compound  space group  functional  total magnetic moment per atom [μ_B/atom]
V₃FeRu₄  #166  r2SCAN  0.37
AcPaMo₂O₈  #82  r2SCAN+U  0.33
Sr₂Y₄Cu₂Fe₂O₁₃  #15  r2SCAN+U  0.00
Sc3Zr3In2  Pmmm  r2SCAN  0.00
Na₂Ca₂NpO₆  #12  r2SCAN  0.09
Na₅NiO₂(CO₃)  #25  r2SCAN+U  0.00
Sc₄Co₃Rh  #47  r2SCAN  0.00
CsNpF₄  #62  r2SCAN+U  0.00